At the DFT (r2SCAN) level, rhombohedral RhLaF6 (No. 148) (in the unit cell of YRhF6) shows a wavenumber of the lowest-lying optical phonon at the Brillouin zone centre (negative if imaginary) of 104.8 1/cm, a mean clamped-ion dielectric constant of 2.735, a long-wavelength index of refraction (isotropic average) of 1.654 and a double refraction (n_e − n_o) of 0.024. At the PET-OMAD-S (machine-learned potential) level, luzonite-type In0.25Ga0.75P (No. 215) shows an average κ_L at 300 K of 48.35 W m⁻¹ K⁻¹ and a Tr(κ_L)/3 at 300 K with zero isotopic mass variance of 50.57 W m⁻¹ K⁻¹. According to DFT (PBEsol), MoCo2Au2 (P-3m1) has a B_0 of 180 GPa. At the r2SCAN+D3(BJ)-ATM level, tetragonal ZnLiPO4 (No. 82) (+0.5% uniaxial strain parallel to [100]) shows a mean clamped-ion dielectric constant of 2.594 and a long-wavelength index of refraction (isotropic average) of 1.611.